When an O atom (bonded to 1 In and 2 Zn; 3.42 Å from the defect) at interstitial H (charge +1; as a hydroxyl; nearest metals Zn at 2.5 Å, Zn at 2.6 Å, In at 2.7 Å, In at 2.8 Å and Ga at 2.9 Å) in amorphous oxide with a metal composition of In:Ga:Zn = 1:1:2 is calculated with r²SCAN (remark: such values missed their lab check; a learned potential made the glass; includes a lasting rearrangement of the glass), the C_Q (e²qQ/h) of ¹⁷O is -2.33 MHz and the EFG asymmetry parameter η is 0.65. When an O atom (bonded to 1 In and 2 Ga; to 2 In and 2 Ga without the defect; 3.10 Å from the defect) at an O vacancy (charge 0; the missing O was bonded to 2 In and 1 Ga; nearest metals In at 1.7 Å, In at 1.8 Å, Ga at 2.4 Å, Ga at 3.5 Å and In at 3.7 Å) in melt-quenched amorphous InGaZnO$_{4}$ (quench rate 270 K/ps) is calculated with LAK on r²SCAN geometries (remark: such values missed their lab check; a learned potential made the glass; includes a lasting rearrangement of the glass), the C_Q (e²qQ/h) of ¹⁷O is 2.78 MHz. When an O atom (bonded to 4 In; 2.81 Å from the defect) at interstitial H (charge -1; as H on metal; nearest metals Zn at 1.7 Å, In at 2.0 Å, Zn at 2.7 Å, In at 2.8 Å and In at 3.2 Å) in a-In-Zn-O (cation ratio In:Zn = 2:1) is calculated with LAK on r²SCAN geometries (remark: such values missed their lab check; a learned potential made the glass; usually not the lowest form at this charge), the C_Q (e²qQ/h) of ¹⁷O is -2.21 MHz. When an O atom (bonded to 1 Ga and 2 Zn; 3.97 Å from the defect) at interstitial H (charge -1; as H on metal; nearest metals Ga at 1.6 Å, Zn at 2.0 Å, Zn at 2.1 Å, Zn at 3.2 Å and Zn at 3.3 Å) in amorphous oxide with a metal composition of In:Ga:Zn = 1:3:6 is calculated with LAK on r²SCAN geometries (remark: such values missed their lab check; a learned potential made the glass; usually not the lowest form at this charge), the C_Q (e²qQ/h) of ¹⁷O is 4.73 MHz. We ran LAK on r²SCAN geometries on an O atom (bonded to 4 In; 3.47 Å from the defect) at interstitial H (charge +1; as a hydroxyl; nearest metals Zn at 2.2 Å, Ga at 2.5 Å, In at 2.6 Å, In at 2.9 Å and In at 2.9 Å) in amorphous In-Ga-Zn oxide (In:Ga:Zn = 3:1:2) (remark: such values missed their lab check; a learned potential made the glass) and found that its C_Q (e²qQ/h) of ¹⁷O is -2.30 MHz. We ran HSE06 on r²SCAN geometries on an O atom (bonded to 1 In, 2 Ga and 1 Zn; 3.22 Å from the defect) at interstitial H (charge -1; as H on metal; nearest metals Zn at 1.9 Å, In at 1.9 Å, Ga at 2.6 Å, In at 2.8 Å and Zn at 2.8 Å) in amorphous oxide with a metal composition of In:Ga:Zn = 1:3:2 (remark: such values missed their lab check; a learned potential made the glass; usually not the lowest form at this charge; includes a lasting rearrangement of the glass) and found that its C_Q (e²qQ/h) of ¹⁷O is -2.01 MHz. We ran LAK on r²SCAN geometries on an O atom (bonded to 3 Ga; 3.58 Å from the defect) at an O vacancy (charge +2; the missing O was bonded to 3 Ga; nearest metals Ga at 1.7 Å, Ga at 2.0 Å, Ga at 2.0 Å, Ga at 3.0 Å and Ga at 3.5 Å) in Ga$_{2}$O$_{3}$ in the amorphous phase (remark: such values missed their lab check; a learned potential made the glass; includes a lasting rearrangement of the glass) and found that its C_Q (e²qQ/h) of ¹⁷O is 4.16 MHz. When an O atom (bonded to 1 In, 1 Ga and 1 Zn; to 1 In, 2 Ga and 1 Zn without the defect; 2.72 Å from the defect) at an O vacancy (charge +2; the missing O was bonded to 1 In and 2 Ga; nearest metals Ga at 2.0 Å, In at 2.4 Å, Ga at 2.6 Å, Zn at 2.6 Å and In at 3.2 Å) in amorphous oxide with a metal composition of In:Ga:Zn = 1:2:1 is calculated with HSE06 on r²SCAN geometries (remark: such values missed their lab check; a learned potential made the glass; includes a lasting rearrangement of the glass), the C_Q (e²qQ/h) of ¹⁷O is 5.47 MHz. When an O atom (bonded to 4 In; 3.79 Å from the defect) at an O vacancy holding one H (charge +1; as H on metal; the missing O was bonded to 4 In; nearest metals In at 1.8 Å, In at 2.6 Å, In at 2.6 Å, In at 3.6 Å and In at 3.6 Å) in amorphous In2O3 is calculated with LAK on r²SCAN geometries (remark: such values missed their lab check; a learned potential made the glass; includes a lasting rearrangement of the glass), the C_Q (e²qQ/h) of ¹⁷O is 1.65 MHz. We ran HSE06 on r²SCAN geometries on an O atom (bonded to 2 Ga and 1 Zn; 2.89 Å from the defect) at an O vacancy (charge 0; the missing O was bonded to 2 Ga and 1 Zn; nearest metals Zn at 1.6 Å, Ga at 1.6 Å, Ga at 2.7 Å, Zn at 3.7 Å and Ga at 3.7 Å) in amorphous Ga-Zn oxide (Ga:Zn = 1:1) (remark: such values missed their lab check; a learned potential made the glass) and found that its C_Q (e²qQ/h) of ¹⁷O is 5.74 MHz. We ran LAK on r²SCAN geometries on an O atom (bonded to 1 In, 1 Ga and 2 Zn; 3.03 Å from the defect) at interstitial H (charge -1; as H on metal; nearest metals Ga at 1.6 Å, Zn at 2.0 Å, In at 2.7 Å, Zn at 3.0 Å and Zn at 3.3 Å) in amorphous oxide with a metal composition of In:Ga:Zn = 4:2:3 (remark: such values missed their lab check; a learned potential made the glass; usually not the lowest form at this charge) and found that its C_Q (e²qQ/h) of ¹⁷O is -2.00 MHz. We ran HSE06 on r²SCAN geometries on an O atom (bonded to 1 Ga and 2 Zn; to 2 Ga and 2 Zn without the defect; 3.03 Å from the defect) at interstitial H (charge -1; as H on metal; nearest metals Ga at 1.6 Å, Ga at 2.4 Å, Zn at 2.5 Å, Zn at 3.0 Å and In at 3.5 Å) in amorphous oxide with a metal composition of In:Ga:Zn = 2:2:1 (remark: such values missed their lab check; a learned potential made the glass; usually not the lowest form at this charge; includes a lasting rearrangement of the glass) and found that its C_Q (e²qQ/h) of ¹⁷O is 4.01 MHz. When an O atom (bonded to 2 In and 1 Ga; to 1 In, 1 Ga and 1 Zn without the defect; 2.17 Å from the defect) at an O vacancy holding one H (charge -1; as H on metal; the missing O was bonded to 3 In and 1 Ga; nearest metals In at 1.8 Å, In at 2.4 Å, Ga at 2.6 Å, In at 3.5 Å and In at 3.6 Å) in amorphous oxide with a metal composition of In:Ga:Zn = 2:1:1 is calculated with HSE06 on r²SCAN geometries (remark: such values missed their lab check; a learned potential made the glass; it may ionize in a larger cell; metals trap two of the electrons, and in HSE06 such forms are almost never as stable as charge +1; includes a lasting rearrangement of the glass), the C_Q (e²qQ/h) of ¹⁷O is 5.48 MHz. When an O atom (bonded to 1 In and 3 Zn at 1.97 to 2.18 Å) in amorphous In-Ga-Zn oxide (In:Ga:Zn = 5:1:3) (defect-free, quenched sample 3) is calculated with r²SCAN with semicore states (remark: such values missed their lab check; a learned potential made the glass), the C_Q (e²qQ/h) of ¹⁷O is -4.21 MHz. We ran HSE06 on r²SCAN geometries on an O atom (bonded to 3 In and 1 Zn; 2.89 Å from the defect) at an O vacancy (charge 0; the missing O was bonded to 4 In; nearest metals In at 1.6 Å, In at 2.0 Å, In at 2.2 Å, In at 2.6 Å and Ga at 3.7 Å) in amorphous oxide with a metal composition of In:Ga:Zn = 4:1:1 (remark: such values missed their lab check; a learned potential made the glass; it may ionize in a larger cell) and found that its C_Q (e²qQ/h) of ¹⁷O is 1.55 MHz. When an O atom (bonded to 3 In; 3.48 Å from the defect) at interstitial H (charge +1; as a hydroxyl; nearest metals Zn at 2.4 Å, Zn at 2.4 Å, In at 2.5 Å, Zn at 2.8 Å and In at 2.9 Å) in amorphous In-Ga-Zn oxide (In:Ga:Zn = 5:1:6) is calculated with HSE06 on r²SCAN geometries (remark: such values missed their lab check; a learned potential made the glass), the C_Q (e²qQ/h) of ¹⁷O is 3.32 MHz. When an O atom (bonded to 1 In and 3 Zn at 1.90 to 2.12 Å) in a-In-Zn-O (cation ratio In:Zn = 1:5) (melt-quench model no. 2, without defects) is calculated with HSE06 on r²SCAN geometries (remark: such values missed their lab check; a learned potential made the glass; the sign means little, as η is near 1), the C_Q (e²qQ/h) of ¹⁷O is -2.59 MHz. When an O atom (bonded to 3 In; to 4 In without the defect; 3.52 Å from the defect) at interstitial H (charge +1; as a hydroxyl; nearest metals In at 2.7 Å, In at 2.8 Å, In at 2.8 Å, Ga at 3.0 Å and In at 3.2 Å) in amorphous In-Ga oxide (In:Ga = 3:1) is calculated with LAK on r²SCAN geometries (remark: such values missed their lab check; a learned potential made the glass; includes a lasting rearrangement of the glass), the C_Q (e²qQ/h) of ¹⁷O is 3.81 MHz. When an O atom (bonded to 4 Zn; 3.86 Å from the defect) at interstitial H (charge -1; as a hydroxyl; nearest metals Zn at 2.4 Å, Ga at 2.5 Å, Zn at 2.5 Å, Zn at 2.5 Å and Ga at 3.0 Å) in a-Ga-Zn-O (cation ratio Ga:Zn = 1:2) is calculated with HSE06 on r²SCAN geometries (remark: such values missed their lab check; a learned potential made the glass; metals trap two of the electrons, and in HSE06 such forms are almost never as stable as charge +1), the C_Q (e²qQ/h) of ¹⁷O is -1.86 MHz. We ran HSE06 on r²SCAN geometries on an O atom (bonded to 1 In, 1 Ga and 2 Zn at 1.87 to 2.15 Å) in amorphous oxide with a metal composition of In:Ga:Zn = 2:1:2 (melt-quench model no. 4, without defects) (remark: such values missed their lab check; a learned potential made the glass) and found that its C_Q (e²qQ/h) of ¹⁷O is -1.65 MHz. When an O atom (bonded to 2 In, 1 Ga and 1 Zn; 3.63 Å from the defect) at interstitial H (charge -1; as H on metal; nearest metals Ga at 1.8 Å, In at 2.0 Å, Zn at 2.4 Å, In at 2.5 Å and Ga at 2.8 Å) in amorphous In-Ga-Zn oxide (In:Ga:Zn = 3:2:1) is calculated with LAK on r²SCAN geometries (remark: such values missed their lab check; a learned potential made the glass; usually not the lowest form at this charge; includes a lasting rearrangement of the glass; the sign means little, as η is near 1), the C_Q (e²qQ/h) of ¹⁷O is 1.68 MHz. When an O atom (bonded to 1 In and 2 Ga; 3.32 Å from the defect) at an O vacancy (charge +2; the missing O was bonded to 3 In; nearest metals In at 1.9 Å, In at 2.3 Å, In at 2.4 Å, In at 3.1 Å and Ga at 3.2 Å) in a-In-Ga-O (cation ratio In:Ga = 1:1) is calculated with r²SCAN (remark: such values missed their lab check; a learned potential made the glass), the C_Q (e²qQ/h) of ¹⁷O is 4.51 MHz and the EFG asymmetry parameter η is 0.41. We ran r²SCAN on an O atom (bonded to 3 In and 1 Ga; 2.75 Å from the defect) at an O vacancy (charge +2; the missing O was bonded to 2 In and 2 Ga; nearest metals Ga at 2.2 Å, In at 2.6 Å, In at 2.7 Å, Ga at 2.7 Å and Ga at 3.4 Å) in a-In-Ga-O (cation ratio In:Ga = 2:1) (remark: such values missed their lab check; a learned potential made the glass) and found that its C_Q (e²qQ/h) of ¹⁷O is 2.40 MHz and its EFG asymmetry parameter η is 0.89. When an O atom (bonded to 3 Ga at 1.86 to 1.99 Å) in amorphous In-Ga-Zn oxide (In:Ga:Zn = 1:4:1) (defect-free, quenched sample 1) is calculated with HSE06 on r²SCAN geometries (remark: such values missed their lab check; a learned potential made the glass), the C_Q (e²qQ/h) of ¹⁷O is 6.51 MHz.